Relaxed structures from a DFT study of these cases:
- a 2-atom Sn cluster on Ir(111)
- a single Sn adatom on Ir(111)
- a 3-atom Sn cluster on Ir(111)
- a 4-atom Sn cluster on Ir(111)
- a 5-atom Sn cluster on Ir(111)
- a 6-atom Sn cluster on Ir(111)

They can include metastable forms and reference structures, such as a clean host or a free molecule. Learned potentials proposed many of the starting structures, and made any amorphous part.

A slab (Ir64Sn5), relaxed in r2SCAN+rVV10 with the first 32 atoms held:
69
Lattice="10.8442 0 0 5.4221 9.3913 0 0 0 25.1" pbc="T T F"
Ir 1.356 0.783 2
Ir 4.067 0.783 2
Ir 6.778 0.783 2
Ir 9.489 0.783 2
Ir 2.711 3.13 2
Ir 5.422 3.13 2
Ir 8.133 3.13 2
Ir 10.844 3.13 2
Ir 4.067 5.478 2
Ir 6.778 5.478 2
Ir 9.489 5.478 2
Ir 12.2 5.478 2
Ir 5.422 7.826 2
Ir 8.133 7.826 2
Ir 10.844 7.826 2
Ir 13.555 7.826 2
Ir 2.711 1.565 4.214
Ir 5.422 1.565 4.214
Ir 8.133 1.565 4.214
Ir 10.844 1.565 4.214
Ir 4.067 3.913 4.214
Ir 6.778 3.913 4.214
Ir 9.489 3.913 4.214
Ir 12.2 3.913 4.214
Ir 5.422 6.261 4.214
Ir 8.133 6.261 4.214
Ir 10.844 6.261 4.214
Ir 13.555 6.261 4.214
Ir 6.778 8.609 4.214
Ir 9.489 8.609 4.214
Ir 12.2 8.609 4.214
Ir 14.911 8.609 4.214
Ir 2.703 0.01 6.402
Ir 5.427 0.009 6.4
Ir 1.364 2.341 6.414
Ir 4.065 2.349 6.425
Ir 6.762 2.346 6.41
Ir 9.491 2.352 6.388
Ir 2.713 4.698 6.407
Ir 5.42 4.696 6.404
Ir 8.128 4.686 6.389
Ir 10.847 4.685 6.388
Ir 4.07 7.032 6.412
Ir 6.772 7.047 6.383
Ir 12.208 7.048 6.388
Ir 9.482 7.051 6.388
Ir 13.568 9.382 6.384
Ir 16.254 9.38 6.406
Ir 1.345 0.771 8.627
Ir 4.069 0.766 8.647
Ir 6.801 0.753 8.589
Ir 9.456 0.81 8.601
Ir 2.687 3.134 8.633
Ir 5.442 3.128 8.636
Ir 8.164 3.136 8.565
Ir 10.81 3.149 8.561
Ir 4.064 5.49 8.648
Ir 6.818 5.502 8.593
Ir 9.487 5.489 8.555
Ir 12.155 5.508 8.596
Ir 5.43 7.803 8.602
Ir 8.157 7.805 8.558
Ir 10.832 7.809 8.558
Ir 13.54 7.832 8.564
Sn 16.019 9.268 10.818
Sn 5.713 1.498 10.862
Sn 2.591 1.552 10.872
Sn 5.643 4.834 10.854
Sn 13.331 4.854 10.857

A slab (Ir64Sn5), relaxed in r2SCAN+rVV10 with the first 32 atoms held:
69
Lattice="10.8442 0 0 5.4221 9.3913 0 0 0 25.1" pbc="T T F"
Ir 1.356 0.783 2
Ir 4.067 0.783 2
Ir 6.778 0.783 2
Ir 9.489 0.783 2
Ir 2.711 3.13 2
Ir 5.422 3.13 2
Ir 8.133 3.13 2
Ir 10.844 3.13 2
Ir 4.067 5.478 2
Ir 6.778 5.478 2
Ir 9.489 5.478 2
Ir 12.2 5.478 2
Ir 5.422 7.826 2
Ir 8.133 7.826 2
Ir 10.844 7.826 2
Ir 13.555 7.826 2
Ir 2.711 1.565 4.214
Ir 5.422 1.565 4.214
Ir 8.133 1.565 4.214
Ir 10.844 1.565 4.214
Ir 4.067 3.913 4.214
Ir 6.778 3.913 4.214
Ir 9.489 3.913 4.214
Ir 12.2 3.913 4.214
Ir 5.422 6.261 4.214
Ir 8.133 6.261 4.214
Ir 10.844 6.261 4.214
Ir 13.555 6.261 4.214
Ir 6.778 8.609 4.214
Ir 9.489 8.609 4.214
Ir 12.2 8.609 4.214
Ir 14.911 8.609 4.214
Ir 0.007 0.002 6.384
Ir 2.724 0.007 6.395
Ir 5.418 0.006 6.415
Ir 8.127 0.012 6.409
Ir 1.358 2.348 6.392
Ir 4.069 2.341 6.415
Ir 6.777 2.347 6.437
Ir 9.478 2.341 6.402
Ir 2.718 4.69 6.392
Ir 5.43 4.684 6.409
Ir 8.122 4.69 6.402
Ir 10.837 4.691 6.388
Ir 6.783 7.049 6.384
Ir 9.49 7.046 6.393
Ir 14.903 7.039 6.394
Ir 12.198 7.052 6.393
Ir 5.429 7.83 8.549
Ir 1.346 0.768 8.556
Ir 6.796 0.766 8.63
Ir 9.541 0.756 8.595
Ir 2.661 3.157 8.6
Ir 5.417 3.155 8.63
Ir 10.853 3.151 8.561
Ir 4.048 5.513 8.565
Ir 6.781 5.537 8.595
Ir 9.511 5.475 8.561
Ir 12.19 5.473 8.554
Ir 8.116 7.825 8.556
Ir 10.842 7.77 8.6
Ir 13.576 7.793 8.565
Ir 4.04 0.767 8.668
Ir 8.155 3.143 8.659
Sn 8.367 1.422 10.819
Sn 3.836 2.489 10.819
Sn 6.771 4.187 10.819
Sn 10.85 9.121 10.82
Sn 6.099 1.957 12.811

A slab (Ir64Sn5), relaxed in r2SCAN+rVV10 with the first 32 atoms held:
69
Lattice="10.8442 0 0 5.4221 9.3913 0 0 0 25.1" pbc="T T F"
Ir 1.356 0.783 2
Ir 4.067 0.783 2
Ir 6.778 0.783 2
Ir 9.489 0.783 2
Ir 2.711 3.13 2
Ir 5.422 3.13 2
Ir 8.133 3.13 2
Ir 10.844 3.13 2
Ir 4.067 5.478 2
Ir 6.778 5.478 2
Ir 9.489 5.478 2
Ir 12.2 5.478 2
Ir 5.422 7.826 2
Ir 8.133 7.826 2
Ir 10.844 7.826 2
Ir 13.555 7.826 2
Ir 2.711 1.565 4.214
Ir 5.422 1.565 4.214
Ir 8.133 1.565 4.214
Ir 10.844 1.565 4.214
Ir 4.067 3.913 4.214
Ir 6.778 3.913 4.214
Ir 9.489 3.913 4.214
Ir 12.2 3.913 4.214
Ir 5.422 6.261 4.214
Ir 8.133 6.261 4.214
Ir 10.844 6.261 4.214
Ir 13.555 6.261 4.214
Ir 6.778 8.609 4.214
Ir 9.489 8.609 4.214
Ir 12.2 8.609 4.214
Ir 14.911 8.609 4.214
Ir 0.003 0.004 6.398
Ir 1.358 2.338 6.402
Ir 4.07 2.337 6.386
Ir 9.481 2.338 6.383
Ir 6.776 2.355 6.403
Ir 5.431 4.699 6.392
Ir 8.13 4.695 6.401
Ir 10.84 4.704 6.394
Ir 13.546 4.694 6.391
Ir 6.785 7.046 6.4
Ir 9.476 7.045 6.412
Ir 14.912 7.049 6.395
Ir 12.19 7.06 6.413
Ir 8.144 9.39 6.417
Ir 10.848 9.389 6.411
Ir 13.545 9.388 6.409
Ir 1.314 0.803 8.622
Ir 4.087 0.818 8.586
Ir 6.779 0.796 8.627
Ir 9.514 0.792 8.562
Ir 8.169 3.132 8.602
Ir 10.838 3.126 8.553
Ir 2.712 3.16 8.562
Ir 5.379 3.165 8.604
Ir 9.498 5.422 8.594
Ir 12.224 5.442 8.563
Ir 4.067 5.481 8.558
Ir 6.753 5.488 8.567
Ir 5.407 7.817 8.558
Ir 10.85 7.819 8.615
Ir 13.591 7.801 8.629
Ir 8.1 7.824 8.673
Sn 2.691 0.301 10.785
Sn 6.755 2.561 10.802
Sn 9.428 6.744 10.793
Sn 12.3 8.607 10.8
Sn 10.088 8.724 12.828

A slab (Ir64Sn5), relaxed in RPBE with the first 32 atoms held:
69
Lattice="10.9924 0 0 5.4962 9.5197 0 0 0 25.4431" pbc="T T F"
Ir 1.375 0.794 2.027
Ir 4.122 0.794 2.027
Ir 6.871 0.794 2.027
Ir 9.619 0.794 2.027
Ir 2.748 3.173 2.027
Ir 5.496 3.173 2.027
Ir 8.244 3.173 2.027
Ir 10.992 3.173 2.027
Ir 4.122 5.553 2.027
Ir 6.871 5.553 2.027
Ir 9.619 5.553 2.027
Ir 12.367 5.553 2.027
Ir 5.496 7.933 2.027
Ir 8.244 7.933 2.027
Ir 10.992 7.933 2.027
Ir 13.74 7.933 2.027
Ir 2.748 1.586 4.272
Ir 5.496 1.586 4.272
Ir 8.244 1.586 4.272
Ir 10.992 1.586 4.272
Ir 4.122 3.966 4.272
Ir 6.871 3.966 4.272
Ir 9.619 3.966 4.272
Ir 12.367 3.966 4.272
Ir 5.496 6.347 4.272
Ir 8.244 6.347 4.272
Ir 10.992 6.347 4.272
Ir 13.74 6.347 4.272
Ir 6.871 8.727 4.272
Ir 9.619 8.727 4.272
Ir 12.367 8.727 4.272
Ir 15.115 8.727 4.272
Ir 0.009 0 6.499
Ir 5.494 0.004 6.516
Ir 1.38 2.387 6.493
Ir 4.124 2.361 6.493
Ir 6.862 2.378 6.485
Ir 9.621 2.368 6.473
Ir 5.498 4.771 6.459
Ir 8.243 4.764 6.473
Ir 11 4.762 6.484
Ir 13.731 4.755 6.483
Ir 4.122 7.133 6.453
Ir 9.624 7.133 6.486
Ir 12.362 7.147 6.501
Ir 6.877 7.153 6.498
Ir 8.236 9.517 6.487
Ir 13.736 9.519 6.489
Ir 1.373 0.788 8.748
Ir 4.115 0.794 8.721
Ir 9.605 0.812 8.685
Ir 2.779 3.207 8.735
Ir 5.519 3.218 8.705
Ir 8.263 3.178 8.673
Ir 10.952 3.186 8.723
Ir 6.856 5.525 8.674
Ir 9.609 5.518 8.716
Ir 12.386 5.541 8.686
Ir 4.131 5.558 8.66
Ir 5.473 7.909 8.716
Ir 8.241 7.939 8.746
Ir 13.774 7.914 8.705
Ir 6.881 0.811 8.765
Ir 11.003 7.925 8.756
Sn 5.254 1.843 10.988
Sn 12.35 2.572 10.973
Sn 9.626 6.955 11.005
Sn 12.589 8.627 11.009
Sn 6.714 8.671 11.002

A slab (Ir64Sn5), relaxed in PBEsol with the first 32 atoms held:
69
Lattice="10.834 0 0 5.417 9.3825 0 0 0 25.0764" pbc="T T F"
Ir 1.355 0.782 1.998
Ir 4.063 0.782 1.998
Ir 6.772 0.782 1.998
Ir 9.48 0.782 1.998
Ir 2.708 3.127 1.998
Ir 5.417 3.127 1.998
Ir 8.125 3.127 1.998
Ir 10.834 3.127 1.998
Ir 4.063 5.473 1.998
Ir 6.772 5.473 1.998
Ir 9.48 5.473 1.998
Ir 12.188 5.473 1.998
Ir 5.417 7.819 1.998
Ir 8.125 7.819 1.998
Ir 10.834 7.819 1.998
Ir 13.542 7.819 1.998
Ir 2.708 1.564 4.21
Ir 5.417 1.564 4.21
Ir 8.125 1.564 4.21
Ir 10.834 1.564 4.21
Ir 4.063 3.909 4.21
Ir 6.772 3.909 4.21
Ir 9.48 3.909 4.21
Ir 12.189 3.909 4.21
Ir 5.417 6.255 4.21
Ir 8.125 6.255 4.21
Ir 10.834 6.255 4.21
Ir 13.542 6.255 4.21
Ir 6.772 8.601 4.21
Ir 9.48 8.601 4.21
Ir 12.188 8.601 4.21
Ir 14.897 8.601 4.21
Ir 0.004 0 6.407
Ir 5.417 0.004 6.42
Ir 4.065 2.331 6.403
Ir 6.764 2.346 6.396
Ir 9.482 2.335 6.388
Ir 1.359 2.354 6.401
Ir 5.418 4.701 6.374
Ir 8.125 4.694 6.387
Ir 10.841 4.692 6.398
Ir 13.534 4.688 6.394
Ir 4.062 7.03 6.368
Ir 6.775 7.047 6.406
Ir 9.485 7.029 6.392
Ir 12.187 7.041 6.41
Ir 8.116 9.379 6.391
Ir 13.539 9.381 6.401
Ir 4.071 5.477 8.544
Ir 1.353 0.776 8.604
Ir 4.052 0.779 8.585
Ir 6.781 0.801 8.631
Ir 9.467 0.797 8.568
Ir 8.142 3.132 8.555
Ir 10.798 3.138 8.602
Ir 2.741 3.16 8.607
Ir 5.439 3.168 8.588
Ir 9.472 5.44 8.595
Ir 6.76 5.452 8.554
Ir 12.207 5.461 8.569
Ir 5.395 7.796 8.594
Ir 8.121 7.823 8.606
Ir 10.844 7.812 8.612
Ir 13.575 7.8 8.585
Sn 5.155 1.759 10.819
Sn 12.195 2.488 10.805
Sn 9.488 6.897 10.833
Sn 12.363 8.513 10.839
Sn 6.653 8.565 10.83

A slab (Ir64Sn5), relaxed in RPBE with the first 32 atoms held:
69
Lattice="10.9924 0 0 5.4962 9.5197 0 0 0 25.4431" pbc="T T F"
Ir 1.375 0.794 2.027
Ir 4.122 0.794 2.027
Ir 6.871 0.794 2.027
Ir 9.619 0.794 2.027
Ir 2.748 3.173 2.027
Ir 5.496 3.173 2.027
Ir 8.244 3.173 2.027
Ir 10.992 3.173 2.027
Ir 4.122 5.553 2.027
Ir 6.871 5.553 2.027
Ir 9.619 5.553 2.027
Ir 12.367 5.553 2.027
Ir 5.496 7.933 2.027
Ir 8.244 7.933 2.027
Ir 10.992 7.933 2.027
Ir 13.74 7.933 2.027
Ir 2.748 1.586 4.272
Ir 5.496 1.586 4.272
Ir 8.244 1.586 4.272
Ir 10.992 1.586 4.272
Ir 4.122 3.966 4.272
Ir 6.871 3.966 4.272
Ir 9.619 3.966 4.272
Ir 12.367 3.966 4.272
Ir 5.496 6.347 4.272
Ir 8.244 6.347 4.272
Ir 10.992 6.347 4.272
Ir 13.74 6.347 4.272
Ir 6.871 8.727 4.272
Ir 9.619 8.727 4.272
Ir 12.367 8.727 4.272
Ir 15.115 8.727 4.272
Ir 0.005 0.003 6.469
Ir 2.763 0.008 6.481
Ir 5.493 0.007 6.501
Ir 8.236 0.014 6.495
Ir 1.378 2.381 6.478
Ir 4.127 2.373 6.501
Ir 6.869 2.379 6.525
Ir 9.607 2.374 6.487
Ir 5.504 4.745 6.495
Ir 2.755 4.753 6.477
Ir 8.234 4.753 6.487
Ir 10.985 4.755 6.47
Ir 6.875 7.143 6.469
Ir 9.621 7.143 6.478
Ir 12.364 7.149 6.477
Ir 15.107 7.135 6.476
Ir 1.365 0.778 8.669
Ir 9.671 0.767 8.708
Ir 2.698 3.2 8.714
Ir 11.002 3.195 8.673
Ir 12.357 5.548 8.665
Ir 4.103 5.589 8.677
Ir 6.874 5.611 8.708
Ir 9.642 5.551 8.673
Ir 5.503 7.937 8.661
Ir 8.226 7.933 8.669
Ir 10.991 7.876 8.714
Ir 13.762 7.899 8.677
Ir 4.095 0.777 8.784
Ir 6.889 0.776 8.751
Ir 5.491 3.198 8.751
Ir 8.267 3.186 8.775
Sn 8.492 1.438 10.985
Sn 3.876 2.526 10.984
Sn 6.865 4.256 10.985
Sn 10.995 9.234 10.984
Sn 6.18 1.982 13.017

A slab (Ir64Sn5), relaxed in PBEsol with the first 32 atoms held:
69
Lattice="10.834 0 0 5.417 9.3825 0 0 0 25.0764" pbc="T T F"
Ir 1.355 0.782 1.998
Ir 4.063 0.782 1.998
Ir 6.772 0.782 1.998
Ir 9.48 0.782 1.998
Ir 2.708 3.127 1.998
Ir 5.417 3.127 1.998
Ir 8.125 3.127 1.998
Ir 10.834 3.127 1.998
Ir 4.063 5.473 1.998
Ir 6.772 5.473 1.998
Ir 9.48 5.473 1.998
Ir 12.188 5.473 1.998
Ir 5.417 7.819 1.998
Ir 8.125 7.819 1.998
Ir 10.834 7.819 1.998
Ir 13.542 7.819 1.998
Ir 2.708 1.564 4.21
Ir 5.417 1.564 4.21
Ir 8.125 1.564 4.21
Ir 10.834 1.564 4.21
Ir 4.063 3.909 4.21
Ir 6.772 3.909 4.21
Ir 9.48 3.909 4.21
Ir 12.189 3.909 4.21
Ir 5.417 6.255 4.21
Ir 8.125 6.255 4.21
Ir 10.834 6.255 4.21
Ir 13.542 6.255 4.21
Ir 6.772 8.601 4.21
Ir 9.48 8.601 4.21
Ir 12.188 8.601 4.21
Ir 14.897 8.601 4.21
Ir 0.006 0.002 6.38
Ir 2.72 0.007 6.391
Ir 5.413 0.005 6.408
Ir 8.12 0.011 6.404
Ir 1.357 2.346 6.39
Ir 4.065 2.34 6.408
Ir 6.771 2.346 6.428
Ir 9.471 2.34 6.397
Ir 2.715 4.686 6.389
Ir 5.424 4.681 6.404
Ir 8.116 4.686 6.397
Ir 10.828 4.687 6.384
Ir 6.776 7.041 6.38
Ir 9.482 7.039 6.39
Ir 12.187 7.045 6.389
Ir 14.89 7.033 6.389
Ir 12.18 5.468 8.546
Ir 5.423 7.822 8.541
Ir 1.346 0.768 8.55
Ir 4.036 0.766 8.645
Ir 6.788 0.767 8.614
Ir 9.53 0.756 8.584
Ir 5.413 3.149 8.614
Ir 8.148 3.14 8.637
Ir 10.843 3.147 8.555
Ir 2.659 3.154 8.588
Ir 4.046 5.506 8.559
Ir 6.775 5.53 8.584
Ir 9.501 5.471 8.555
Ir 8.109 7.819 8.55
Ir 10.832 7.763 8.588
Ir 13.562 7.787 8.559
Sn 8.349 1.422 10.812
Sn 3.841 2.486 10.811
Sn 6.76 4.174 10.812
Sn 10.844 9.121 10.811
Sn 6.092 1.954 12.796

A slab (Ir64Sn6), relaxed in r2SCAN+rVV10 with the first 32 atoms held:
70
Lattice="10.8442 0 0 5.4221 9.3913 0 0 0 25.1" pbc="T T F"
Ir 1.356 0.783 2
Ir 4.067 0.783 2
Ir 6.778 0.783 2
Ir 9.489 0.783 2
Ir 2.711 3.13 2
Ir 5.422 3.13 2
Ir 8.133 3.13 2
Ir 10.844 3.13 2
Ir 4.067 5.478 2
Ir 6.778 5.478 2
Ir 9.489 5.478 2
Ir 12.2 5.478 2
Ir 5.422 7.826 2
Ir 8.133 7.826 2
Ir 10.844 7.826 2
Ir 13.555 7.826 2
Ir 2.711 1.565 4.214
Ir 5.422 1.565 4.214
Ir 8.133 1.565 4.214
Ir 10.844 1.565 4.214
Ir 4.067 3.913 4.214
Ir 6.778 3.913 4.214
Ir 9.489 3.913 4.214
Ir 12.2 3.913 4.214
Ir 5.422 6.261 4.214
Ir 8.133 6.261 4.214
Ir 10.844 6.261 4.214
Ir 13.555 6.261 4.214
Ir 6.778 8.609 4.214
Ir 9.489 8.609 4.214
Ir 12.2 8.609 4.214
Ir 14.911 8.609 4.214
Ir 5.427 0.003 6.395
Ir 1.356 2.34 6.413
Ir 4.061 2.343 6.413
Ir 6.767 2.349 6.382
Ir 9.5 2.354 6.387
Ir 2.724 4.703 6.367
Ir 5.43 4.697 6.396
Ir 8.13 4.692 6.408
Ir 10.838 4.7 6.413
Ir 4.072 7.049 6.396
Ir 9.486 7.042 6.407
Ir 12.193 7.041 6.413
Ir 6.79 7.05 6.421
Ir 8.131 9.39 6.407
Ir 13.551 9.382 6.382
Ir 16.262 9.39 6.408
Ir 1.358 0.793 8.632
Ir 4.06 0.785 8.63
Ir 6.793 0.791 8.586
Ir 9.448 0.796 8.576
Ir 5.421 3.148 8.564
Ir 8.124 3.088 8.576
Ir 10.844 3.13 8.576
Ir 2.719 3.169 8.599
Ir 4.056 5.472 8.552
Ir 9.499 5.475 8.631
Ir 12.237 5.465 8.599
Ir 8.145 7.833 8.6
Ir 10.843 7.819 8.63
Ir 13.57 7.816 8.563
Ir 6.752 5.457 8.667
Ir 5.39 7.815 8.667
Sn 5.573 0.087 10.84
Sn 2.714 1.741 10.844
Sn 10.997 6.174 10.844
Sn 10.587 0.263 10.867
Sn 8.229 4.342 10.866
Sn 6.894 7.112 10.856

A slab (Ir64Sn6), relaxed in r2SCAN+rVV10 with the first 32 atoms held:
70
Lattice="10.8442 0 0 5.4221 9.3913 0 0 0 25.1" pbc="T T F"
Ir 1.356 0.783 2
Ir 4.067 0.783 2
Ir 6.778 0.783 2
Ir 9.489 0.783 2
Ir 2.711 3.13 2
Ir 5.422 3.13 2
Ir 8.133 3.13 2
Ir 10.844 3.13 2
Ir 4.067 5.478 2
Ir 6.778 5.478 2
Ir 9.489 5.478 2
Ir 12.2 5.478 2
Ir 5.422 7.826 2
Ir 8.133 7.826 2
Ir 10.844 7.826 2
Ir 13.555 7.826 2
Ir 2.711 1.565 4.214
Ir 5.422 1.565 4.214
Ir 8.133 1.565 4.214
Ir 10.844 1.565 4.214
Ir 4.067 3.913 4.214
Ir 6.778 3.913 4.214
Ir 9.489 3.913 4.214
Ir 12.2 3.913 4.214
Ir 5.422 6.261 4.214
Ir 8.133 6.261 4.214
Ir 10.844 6.261 4.214
Ir 13.555 6.261 4.214
Ir 6.778 8.609 4.214
Ir 9.489 8.609 4.214
Ir 12.2 8.609 4.214
Ir 14.911 8.609 4.214
Ir 2.706 0.018 6.382
Ir 4.05 2.343 6.401
Ir 6.776 2.356 6.411
Ir 9.492 2.353 6.404
Ir 12.191 2.354 6.408
Ir 2.716 4.695 6.382
Ir 5.421 4.69 6.404
Ir 8.132 4.696 6.425
Ir 10.843 4.697 6.408
Ir 4.071 7.045 6.406
Ir 6.79 7.04 6.386
Ir 9.479 7.031 6.411
Ir 12.189 7.038 6.376
Ir 5.421 9.388 6.407
Ir 10.852 9.389 6.385
Ir 13.558 9.389 6.406
Ir 4.075 0.741 8.596
Ir 1.37 0.776 8.569
Ir 6.757 0.755 8.566
Ir 9.493 0.759 8.615
Ir 2.693 3.149 8.599
Ir 5.407 3.126 8.624
Ir 8.121 3.11 8.63
Ir 4.059 5.483 8.57
Ir 6.77 5.486 8.634
Ir 9.496 5.5 8.64
Ir 12.239 5.498 8.579
Ir 5.441 7.822 8.6
Ir 10.861 7.85 8.559
Ir 13.525 7.82 8.601
Ir 8.126 7.86 8.579
Ir 10.857 3.127 8.653
Sn 3.817 2.186 10.816
Sn 14.901 8.351 10.821
Sn 9.496 2.222 10.876
Sn 6.669 3.842 10.874
Sn 11.086 4.906 10.863
Sn 8.183 6.566 10.862

A slab (Ir64Sn6), relaxed in r2SCAN+rVV10 with the first 32 atoms held:
70
Lattice="10.8442 0 0 5.4221 9.3913 0 0 0 25.1" pbc="T T F"
Ir 1.356 0.783 2
Ir 4.067 0.783 2
Ir 6.778 0.783 2
Ir 9.489 0.783 2
Ir 2.711 3.13 2
Ir 5.422 3.13 2
Ir 8.133 3.13 2
Ir 10.844 3.13 2
Ir 4.067 5.478 2
Ir 6.778 5.478 2
Ir 9.489 5.478 2
Ir 12.2 5.478 2
Ir 5.422 7.826 2
Ir 8.133 7.826 2
Ir 10.844 7.826 2
Ir 13.555 7.826 2
Ir 2.711 1.565 4.214
Ir 5.422 1.565 4.214
Ir 8.133 1.565 4.214
Ir 10.844 1.565 4.214
Ir 4.067 3.913 4.214
Ir 6.778 3.913 4.214
Ir 9.489 3.913 4.214
Ir 12.2 3.913 4.214
Ir 5.422 6.261 4.214
Ir 8.133 6.261 4.214
Ir 10.844 6.261 4.214
Ir 13.555 6.261 4.214
Ir 6.778 8.609 4.214
Ir 9.489 8.609 4.214
Ir 12.2 8.609 4.214
Ir 14.911 8.609 4.214
Ir 1.36 2.339 6.403
Ir 4.07 2.339 6.381
Ir 9.485 2.334 6.379
Ir 6.774 2.358 6.404
Ir 5.431 4.704 6.401
Ir 8.124 4.7 6.4
Ir 10.846 4.703 6.391
Ir 13.551 4.699 6.385
Ir 4.072 7.046 6.421
Ir 6.781 7.046 6.408
Ir 9.476 7.045 6.412
Ir 12.196 7.058 6.41
Ir 5.425 9.39 6.394
Ir 8.144 9.39 6.413
Ir 10.848 9.388 6.41
Ir 13.55 9.387 6.408
Ir 1.317 0.806 8.62
Ir 4.086 0.817 8.582
Ir 6.782 0.802 8.631
Ir 9.512 0.807 8.556
Ir 8.177 3.132 8.596
Ir 10.842 3.125 8.551
Ir 2.714 3.155 8.559
Ir 5.382 3.151 8.604
Ir 4.054 5.439 8.615
Ir 9.502 5.417 8.587
Ir 12.209 5.436 8.556
Ir 6.771 5.476 8.574
Ir 5.435 7.846 8.604
Ir 10.848 7.812 8.618
Ir 8.112 7.83 8.663
Ir 13.558 7.82 8.655
Sn 2.695 0.298 10.784
Sn 6.783 2.626 10.805
Sn 9.378 6.709 10.792
Sn 4.257 6.932 10.823
Sn 12.18 8.676 10.823
Sn 9.995 8.65 12.875

A slab (Ir64Sn6), relaxed in r2SCAN+rVV10 with the first 32 atoms held:
70
Lattice="10.8442 0 0 5.4221 9.3913 0 0 0 25.1" pbc="T T F"
Ir 1.356 0.783 2
Ir 4.067 0.783 2
Ir 6.778 0.783 2
Ir 9.489 0.783 2
Ir 2.711 3.13 2
Ir 5.422 3.13 2
Ir 8.133 3.13 2
Ir 10.844 3.13 2
Ir 4.067 5.478 2
Ir 6.778 5.478 2
Ir 9.489 5.478 2
Ir 12.2 5.478 2
Ir 5.422 7.826 2
Ir 8.133 7.826 2
Ir 10.844 7.826 2
Ir 13.555 7.826 2
Ir 2.711 1.565 4.214
Ir 5.422 1.565 4.214
Ir 8.133 1.565 4.214
Ir 10.844 1.565 4.214
Ir 4.067 3.913 4.214
Ir 6.778 3.913 4.214
Ir 9.489 3.913 4.214
Ir 12.2 3.913 4.214
Ir 5.422 6.261 4.214
Ir 8.133 6.261 4.214
Ir 10.844 6.261 4.214
Ir 13.555 6.261 4.214
Ir 6.778 8.609 4.214
Ir 9.489 8.609 4.214
Ir 12.2 8.609 4.214
Ir 14.911 8.609 4.214
Ir 8.119 0.002 6.414
Ir 10.841 0.001 6.398
Ir 1.359 2.341 6.385
Ir 9.492 2.338 6.386
Ir 4.062 2.354 6.394
Ir 6.777 2.351 6.408
Ir 2.715 4.699 6.398
Ir 5.425 4.695 6.414
Ir 8.13 4.688 6.41
Ir 10.84 4.705 6.395
Ir 12.21 7.047 6.409
Ir 14.904 7.043 6.398
Ir 6.777 7.053 6.38
Ir 9.494 7.054 6.415
Ir 8.141 9.388 6.411
Ir 10.84 9.389 6.403
Ir 10.847 3.128 8.548
Ir 1.329 0.79 8.562
Ir 4.068 0.791 8.623
Ir 6.757 0.793 8.586
Ir 9.536 0.799 8.612
Ir 2.679 3.131 8.595
Ir 5.428 3.143 8.627
Ir 8.157 3.133 8.609
Ir 12.192 5.42 8.595
Ir 4.072 5.499 8.572
Ir 6.765 5.512 8.604
Ir 9.488 5.453 8.573
Ir 5.435 7.82 8.553
Ir 8.098 7.809 8.617
Ir 10.838 7.821 8.618
Ir 13.589 7.829 8.669
Sn 8.176 0.339 10.792
Sn 3.951 2.483 10.835
Sn 6.893 4.014 10.816
Sn 12.271 6.754 10.791
Sn 9.37 8.575 10.804
Sn 11.601 8.751 12.808

A slab (Ir64Sn6), relaxed in RPBE with the first 32 atoms held:
70
Lattice="10.9924 0 0 5.4962 9.5197 0 0 0 25.4431" pbc="T T F"
Ir 1.375 0.794 2.027
Ir 4.122 0.794 2.027
Ir 6.871 0.794 2.027
Ir 9.619 0.794 2.027
Ir 2.748 3.173 2.027
Ir 5.496 3.173 2.027
Ir 8.244 3.173 2.027
Ir 10.992 3.173 2.027
Ir 4.122 5.553 2.027
Ir 6.871 5.553 2.027
Ir 9.619 5.553 2.027
Ir 12.367 5.553 2.027
Ir 5.496 7.933 2.027
Ir 8.244 7.933 2.027
Ir 10.992 7.933 2.027
Ir 13.74 7.933 2.027
Ir 2.748 1.586 4.272
Ir 5.496 1.586 4.272
Ir 8.244 1.586 4.272
Ir 10.992 1.586 4.272
Ir 4.122 3.966 4.272
Ir 6.871 3.966 4.272
Ir 9.619 3.966 4.272
Ir 12.367 3.966 4.272
Ir 5.496 6.347 4.272
Ir 8.244 6.347 4.272
Ir 10.992 6.347 4.272
Ir 13.74 6.347 4.272
Ir 6.871 8.727 4.272
Ir 9.619 8.727 4.272
Ir 12.367 8.727 4.272
Ir 15.115 8.727 4.272
Ir 2.746 -0.001 6.495
Ir 5.501 0.003 6.481
Ir 1.375 2.371 6.499
Ir 4.117 2.374 6.498
Ir 6.86 2.381 6.467
Ir 9.631 2.387 6.473
Ir 2.761 4.767 6.452
Ir 5.505 4.762 6.481
Ir 8.242 4.758 6.494
Ir 10.985 4.765 6.499
Ir 4.128 7.147 6.481
Ir 6.884 7.147 6.505
Ir 9.617 7.139 6.495
Ir 12.359 7.138 6.498
Ir 13.737 9.51 6.467
Ir 16.485 9.519 6.494
Ir 4.116 0.797 8.745
Ir 6.886 0.803 8.699
Ir 9.576 0.806 8.688
Ir 8.234 3.131 8.688
Ir 2.755 3.212 8.711
Ir 5.494 3.192 8.676
Ir 10.992 3.173 8.69
Ir 4.111 5.547 8.664
Ir 12.403 5.54 8.711
Ir 8.256 7.94 8.718
Ir 10.992 7.926 8.745
Ir 13.756 7.922 8.676
Ir 1.376 0.805 8.751
Ir 6.843 5.531 8.778
Ir 9.629 5.549 8.751
Ir 5.464 7.921 8.778
Sn 5.66 0.094 10.998
Sn 10.715 0.267 11.026
Sn 2.753 1.775 11.005
Sn 8.334 4.386 11.026
Sn 11.157 6.255 11.005
Sn 6.988 7.209 11.016
